When CaPtTeO6 [P312] is calculated with a fit to the RPA's screening (on r2SCAN's bands), the inverse screening radius is 1.40 Å⁻¹.
When hexagonal Sc3In [P63/mmc] is calculated with r2SCAN, from the optical spectrum, the free-carrier plasma energy is 2.38 eV.
When Zn3BeS4 [R3m] is calculated with r2SCAN with independent particles and HSE06's gap, at long wavelengths, the long-wavelength birefringence in the independent-particle approximation is 0.022 and the independent-particle refractive index in the long-wavelength limit is 2.27.
When Mg4TeSe3 [P-43m] is calculated with r2SCAN+rVV10, the crystallographic density Dx is 3.45 g/cm³ and the cohesive energy per atom is 3.56 eV per atom.
We ran DFT (r2SCAN) on Ga7BN8 [Cm] and found that its aa component of the lattice thermal conductivity tensor at room temperature (BTE with r2SCAN force constants) is 46.87 W m⁻¹ K⁻¹, its BTE-calculated b-direction phonon thermal conductivity κph at room temperature in r2SCAN is 48.45 W m⁻¹ K⁻¹, its κL along c at room temperature (r2SCAN-BTE) is 46.80 W m⁻¹ K⁻¹, its phonon mean free path at 50% cumulative lattice thermal conductivity at room temperature (BTE, r2SCAN) is 203.4 nm, its isotope-pure κph at room temperature, averaged over directions (BTE, r2SCAN) is 51.56 W m⁻¹ K⁻¹ and its fractional four-phonon contribution to the inverse lifetime of heat-carrying phonons at room temperature from Boltzmann transport theory at the r2SCAN level is 2.8 %.
When BaVS3 [Cmc21] is calculated with DFT (r2SCAN), the crystallographic density Dx is 4.05 g/cm³, the energy relative to the most stable decomposition products is 15 meV atom⁻¹ and the cohesive energy per atom is 4.77 eV per atom. Experimentally, BaVS3 (hexagonal, P63/mmc) has a density of 4.28 g/cm³ (X-ray diffraction).
When BaIn2Sb4 [Pnma] is calculated with Boltzmann equation in r2SCAN, the proportion of κL due to wave-like phonon tunnelling at room temperature (Boltzmann equation, r2SCAN) is 13.49 %, the highest-to-lowest directional ratio of lattice thermal conductivity κl at room temperature obtained by solving the BTE with r2SCAN force constants is 3.01, the lowest directional κL at room temperature (r2SCAN, phonon BTE) is 0.44 W m⁻¹ K⁻¹, the ⟨Γ/ω⟩ (phonon BTE, r2SCAN, 300 K) is 2.04 % and the BTE-calculated mean phonon thermal conductivity κph at room temperature using the r²SCAN functional is 0.82 W m⁻¹ K⁻¹. Experimentally, BaIn2Sb4 (Pnma) has a thermal conductivity of 1.7 W/(m K) (298 K, total, ingot sample, p-type).
When CuNi3O6 [Cmmm] is calculated with DFT (r2SCAN), the bulk modulus B0 is 222 GPa.
We ran hybrid DFT (HSE06) on SrSnO3 [R-3] and found that its κL along the highest-κL direction (BTE, HSE06, 300 K) is 8.23 W m⁻¹ K⁻¹.
When V3MoO6 [R3] (gap: own, wavelength: 365, period: 100, width: 30, height: 150) is calculated with r2SCAN+U, with independent particles, the optical constant n of the film at a wavelength of 365 nm is 2.65 and the imaginary refractive index k of the film at 365 nm is 0.50.
We ran DFT (r2SCAN) on BeSnAsP [I212121] and found that its shear modulus of elasticity is 51 GPa and its Young's modulus E is 123 GPa.
We ran DFT (r2SCAN) on LaNi2In2 [C2/m] and found that its line resistivity at 8 nm linewidth and 300 K (square cross-section, r2SCAN with any spin-orbit coupling correction) is 34.3 μΩ-cm, its r2SCAN Drude scattering time τ of electrons at room temperature, including any SOC correction is 11.7 fs, its electrical resistivity due to phonon scattering at 77 K in the Ziman approximation, using r2SCAN with any correction for spin-orbit interaction is 4.98 μΩ-cm, its r2SCAN plasma energy including any spin-orbit correction is 4.03 eV, its phonon-limited TCR at room temperature (r2SCAN, including any SOC correction) is 0.349 % per K and its resistivity along the most resistive direction divided by that along the least resistive (r²SCAN, any spin-orbit correction included) is 1.42.
We ran DFT (r2SCAN) on Nb2Fe3Co [P63/mmc] and found that its bulk modulus B0 is 159 GPa.
When Hf4NbN4 [I4/m] is calculated with DFT (r2SCAN), the atomic volume is 12.6 Å³ per atom.
When Pd2Au7 [C2/m] is calculated with DFT (r2SCAN), the bulk modulus B0 is 162 GPa.
When MoSb2O6 [P-1] is calculated with r2SCAN+rVV10, the crystallographic density Dx is 5.77 g/cm³, the energy relative to the most stable decomposition products is -6 meV atom⁻¹ and the cohesive energy per atom is 4.96 eV per atom.